DFT results

- Al7P4SbAs2 (P1): RS-DDH calculated bandgap 1.98 eV
- ZrTi2Te6 (P-31m), Mo substituting for Ti, 1 in 6: LDA electronic density of states near the Fermi level (within about 0.4 eV) 0.563 states/eV per atom
- hexagonal Ni3BaGe2 (P6_3/mmc, hexagonal), neutral nickel-site vacancy (12-fold site), 36-atom supercell: r2SCAN electronic density of states near the Fermi level (within about 0.4 eV) 0.579 states/eV per atom
- SbTeCl (P3m1), sheet, 2 layers: r²SCAN+D3(BJ) reciprocal of the direction-averaged inverse hole effective mass 1.070 mₑ
- trigonal TaTi2C2N (P-3m1, trigonal), neutral tantalum-site vacancy, 24-atom supercell: PBEsol+DMFT maximum PM-phase persistent d-shell moment 0.034 Bohr magnetons, largest instantaneous d-shell magnetic moment 1.462 Bohr magnetons
- RuCoCu4Au3 (Imm2): PET-OMat-S (machine-learned potential) bulk modulus B 149 GPa
- tetragonal CoRuZrSc (P4mm, tetragonal), (110) face, film thickness 9.0 Å: HSE06 (remark: doubtful) largest local spin magnetic moment μ_spin 1.643 Bohr magnetons
- ZrTi3N (Pm-3m), neutral Ti-on-Zr antisite, 35-atom cell, from the pure elements: PET-OMat-S (machine-learned potential) formation enthalpy -0.21 eV